{"formula": "Bi₆TeO₁₂", "sg": "R3̄", "xc": "r²SCAN+rVV10", "elongation of the equilibrium crystal shape": 1.85, "Wulff shape flatness": 1, "surface area fraction of the dominant form on the equilibrium crystal shape [%]": 66, "mean surface energy of the equilibrium morphology [J/m²]": 0.53, "formation energy at a particle size of 5 nm [eV atom⁻¹]": -1.271, "particle sphericity from the Wulff construction": 0.87}
{"formula": "Ca₂Ti₃O₈", "sg": "C2/m", "xc": "DD-RSH-CAM", "theoretical DD-RSH-CAM minimum direct gap minus fundamental gap [eV]": 0.21}
{"formula": "Er2MgSe4", "sg": "Pnma", "xc": "r²SCAN+rVV10", "formation enthalpy [eV atom⁻¹]": -1.9}
{"formula": "NdOs2GeC", "sg": "Cmcm", "xc": "DFT (r2SCAN)", "formation enthalpy [eV atom⁻¹]": -0.4}
{"formula": "SiS2", "sg": "P21/c", "xc": "the study of doping limits (r²SCAN+rVV10, against HSE06's band edges)", "n-type pinning energy below the CBM [eV]": -0.02, "lowest Fermi level attainable by p-type doping, referenced to the VBM [eV]": -0.34}
{"formula": "Ta₂Ge", "sg": "Pnma", "xc": "DFT (r2SCAN)", "minimum anti-site pair energy [eV]": 4.39}
{"formula": "scheelite-type barium molybdate(VI)", "sg": "I4₁/a", "case": "carriers: electrons", "xc": "a model fitted to full electron-phonon transport (PBEsol, on bands fitted to HSE06's)", "remark": "not converged", "maximum n-type power factor (direction-averaged, from a model fitted to full matrix elements) [μW/(cm K²)]": 2.9}
{"formula": "TlLaTe4", "sg": "P4/nbm", "xc": "r²SCAN+rVV10", "calculated density [g/cm^3]": 6.79, "formation energy with respect to competing phases [meV atom⁻¹]": 23, "crystal binding energy relative to isolated atoms [eV atom⁻¹]": 3.67}
{"formula": "Ag₂HgSnTe₄(116)", "sg": "I4̄", "xc": "r²SCAN+rVV10", "remark": "perhaps lowered by a distortion", "surface energy per unit area [J/m²]": 0.4}
{"formula": "Mg₂RhZn₃(011̄2)", "sg": "R3̄m", "xc": "DFT (r2SCAN)", "surface energy per unit area [J/m²]": 1.4}
{"formula": "GaN (gallium mononitride)", "case": "ruthenium replacing gallium", "xc": "the study of a defect in HSE06 (with r²SCAN's lattice and size correction)", "HSE06 donor charge transition level below the conduction band minimum [eV]": 0.72, "HSE06 depth of the defect's deepest level from the nearer band edge [eV]": 0.72}
{"formula": "Cu₂ZnGeTe₂Se₂", "sg": "C2", "xc": "hybrid DFT (HSE06)", "theoretical smallest direct gap [eV]": 0.75, "theoretical electronic band gap Eg with SOC included [eV]": 0.61, "calculated density [g/cm^3]": 5.70, "formation energy with respect to competing phases [meV atom⁻¹]": 24}
{"formula": "Pd2Te3", "sg": "R-3m", "case": "(0001) surface", "xc": "BEEF-vdW, on RPBE's structures", "energy of adsorption Ead of hydrogen at the BEEF-vdW level [eV]": 0.61, "energy of adsorption Ead of sulfur at the BEEF-vdW level [eV]": 0.35, "E_ads(H) − E_ads(S) (BEEF-vdW) [eV]": 0.26}
{"formula": "NaNdW₂O₈ (sodium neodymium double tungstate)", "sg": "I4̄", "case": "(112) slab", "xc": "RPBE", "H adsorption energy (RPBE) [eV]": 1.15}
{"formula": "RbIn₇", "sg": "R3̄m", "xc": "DFT (r2SCAN)", "average volume per atom [Å3/atom]": 33}
{"formula": "ZrSb₂ (zirconium diantimonide)", "sg": "Pnma", "xc": "DFT (r2SCAN)", "shear modulus [GPa]": 56, "Young modulus [GPa]": 138}